Simulation summary

an interstitial phosphorus impurity at the Σ9 (114)[11̄0] symmetric tilt grain boundary in body-centred cubic tungsten (GB area per P atom 0.21 nm², pulled perpendicular to the GB at 0 K with Poisson contraction suppressed, GBs spaced 13 Å apart in a 34-site bicrystal of minimum transverse size 4.5 Å, strain referred to the length L0 of the pure bicrystal) was studied in r2SCAN meta-GGA, where its distance between the W-W neighbours that the load stretches most (at 0% strain) equals 3.01 Å and its largest void radius at 0% strain (measured to the nearest nucleus) equals 2.1 Å.